crystal	space group	theory	remark	heat of formation [eV atom⁻¹]
InGaSeTe	Cm	RPBE+D3	doubtful: it includes the strain energy of another functional's geometry	-0.45
CoGa4	Im-3m	LDA	-	-0.14
Ge2BiIn3Te8	Pm	PBEsol	-	-0.06
WS3 (tungsten trisulfide)	Pm-3m	SevenNet-0 (machine-learned potential)	-	0.08